Calculated properties

Within rev-vdW-DF2//r2SCAN+rVV10, the reaction [C6H6N]* + Hf(OiPr)4 → OiPr* + [C6H6N]Hf(OiPr)3 (Hf(OiPr)4 = tetraisopropoxohafnium) at a full inhibitor layer of aniline (bound by aniline + OH* → C6H6N* + H2O; 4.2 per nm²), less one molecule per cell, on a-HfO<sub>2</sub> (6.7 OH/nm²) (surface cell area 1.19 nm²) (remark: not checked against measurements; in the adsorbed product the ligand only bridges to the surface; one patch of a glass that a learned potential made) is found to have a reaction energy to the adsorbed products, relative to the separated reactants of -0.40 eV.